First-principles data

1. bare Ir(111) slab, surface Ir atom (bonded to 9 Ir, and to W of the adsorbate; level with the adsorbate-free surface's top heavy atom) beside the adsorbed product of the step W(CO)6 → W(CO)5* + CO*, coverage 0.98 per nm²: RPBE ΔSCF on r²SCAN+rVV10 geometries (remark: its lab check passed, but had no case like this; the product may have lower forms) binding energy of the Ir 4f7/2 photoemission line (zero at the Fermi level, calibrated using one measured line) 60.42 eV, Ir 4f7/2 CLS relative to the substrate component -0.38 eV